Computed values

La2Ag2SiAl [P3m1] was studied in DFT-r2SCAN, where its energy of formation equals -0.48 eV/atom.